Simulation summary

Compound, Space group, Functional, min. direct gap minus Eg (optimally tuned hybrid DFT) [eV]
orthorhombic CdSiP₂, Pca2₁, "an optimally tuned hybrid (PBE-based, with a spin-orbit correction)", 0.00
orthorhombic potassium silver iodide KAgI₂, Cmc2₁, "an optimally tuned hybrid (PBE-based, with a spin-orbit correction)", 0.01